DFT results

## SrRh2Ga3 [Cmcm, No. 63]
r²SCAN results
G: 45 GPa
elastic modulus: 118 GPa

## Sc2Co2Ni15 [R-3m, No. 166]
r²SCAN results
G: 89 GPa
elastic modulus: 229 GPa

## La6GeSb2 [Amm2, No. 38]
r²SCAN+rVV10 results
G: 27 GPa
elastic modulus: 68 GPa

## MoBe4 [I4/mmm, No. 139]
r²SCAN results
G: 131 GPa
elastic modulus: 313 GPa

## TiSi2O6 [C2/c, No. 15]
r²SCAN+rVV10 results
G: 73 GPa
elastic modulus: 181 GPa

## Be8Al8MoSi7N24 [P1, No. 1]
r²SCAN results
G: 146 GPa
elastic modulus: 359 GPa

## SrNi4Sn2 [I4/mcm, No. 140]
r²SCAN results
G: 39 GPa
elastic modulus: 105 GPa

## Zr2Co2In [P4/mbm, No. 127]
r²SCAN results
G: 62 GPa
elastic modulus: 159 GPa